First-principles data

At the HSE06 level, a (100)-oriented surface of Cs$_2$CuAuBr$_6$ (cesium copper gold bromide) [I4/mmm, #139] (3.8 Å film) shows a computed smallest direct gap of 1.479 eV.
According to HISS+SOC, a (010)-oriented surface of Ag$_2$CdSiS$_3$Se [Cm, #8] (15.7 Å film) has a computed smallest direct gap of 2.693 eV.
At the sX-LDA level, scheelite-type yttrium vanadate shows a computed smallest direct gap of 4.497 eV. Experiment gives YVO4 (I41/amd) a band gap of 3.8 eV.
According to vdW-DF2, a two-dimensional crystal of ytterbium oxide bromide [P4/nmm, #129] (1 layer) (remark: 4f levels left out) has a computed smallest direct gap of 4.210 eV.
At the HLE16 level, a (100)-oriented slab of BaCdBiF (barium cadmium bismuth fluoride) (about 9 Å thick (on the ordered crystal's own axes), with Sb for the outermost Bi) shows a computed smallest direct gap of 1.185 eV.
According to HSE06, a (010)-oriented surface of RbGeF$_2$Cl [P2$_1$/m, #11] (12.0 Å film) has a computed smallest direct gap of 4.727 eV.
According to HSE06+D3, a sheet of In3Ga3SSe5 [Cm] (1 layer) has a computed smallest direct gap of 2.563 eV.
According to optB86b-vdW, ordered Mg$_{0.5}$Hg$_{0.5}$S [Pna2$_1$, #33] has a computed smallest direct gap of 1.348 eV.
According to HISS, the (11-20) surface of InAlSe2 [R3m] (5.6 Å film) has a computed smallest direct gap of 1.680 eV.
According to HSE06, a (11-20)-oriented surface of Al$_4$NP$_3$ [R3m, #160] (7.4 Å film) has a computed smallest direct gap of 2.515 eV.
At the HSE06 level, CdAlSbS [R3m, #160] shows a computed smallest direct gap of 1.020 eV and a hole mass (harmonic mean over directions) of 0.231 m_e.
According to WC, a (001)-oriented surface of ordered PbS$_{0.25}$Se$_{0.75}$ [P2$_1$/m, #11] (12.1 Å film) has a computed smallest direct gap of 1.065 eV.
According to PBEsol, a (100)-oriented surface of ordered Mg$_{0.75}$Zn$_{0.25}$O [P4/nmm, #129] (6.0 Å film) has a computed smallest direct gap of 1.242 eV.
At the HSE06 level, a (010)-oriented surface of Tl$_2$HgSe$_2$ (thallium mercury selenide) [Pbam, #55] (17.1 Å film) shows a computed smallest direct gap of 1.785 eV.
According to HSE06, the (11-20) surface of PdZnF6 [R-3] (10.0 Å film) has a computed smallest direct gap of 3.039 eV.
At the HISS level, a (101)-oriented slab of cadmium monoxide (about 10 Å thick, with Hg for the outermost Cd) shows a computed smallest direct gap of 2.979 eV.
According to HSE06, In$_2$AlP$_3$ (indium aluminum phosphide) [Cmc2$_1$, #36] has a computed smallest direct gap of 2.084 eV.
According to r2SCAN, Na$_2$PtSe$_2$ (sodium platinum selenide) [Cmc2$_1$, #36] has a computed smallest direct gap of 1.657 eV.
At the optB88-vdW level, a (11-20)-oriented surface of 2H-barium nickel trioxide (11.2 Å film) shows a computed smallest direct gap of 0.770 eV.
At the HISS level, a (001)-oriented slab of Sr$_2$SbBr (about 10 Å thick ({100} on the underlying cubic axes), with P for the outermost Sb) shows a computed smallest direct gap of 1.936 eV.
At the HSE06 level, a (010)-oriented surface of GaAl$_2$PSb$_2$ [Cm, #8] (10.5 Å film) shows a computed smallest direct gap of 1.521 eV.
According to HISS, a (010)-oriented surface of strontium tellurate [P2/c, #13] (12.1 Å film) has a computed smallest direct gap of 4.815 eV.
At the r2SCAN level, a (100)-oriented surface of Sr$_4$PbS$_5$ (strontium lead sulfide) [I4/mmm, #139] (6.3 Å film) shows a computed smallest direct gap of 0.696 eV.
According to PBEsol+SOC, Hf$_2$FePtSb$_2$ (hafnium iron platinum antimonide) [I-42d, #122] has a computed smallest direct gap of 1.198 eV.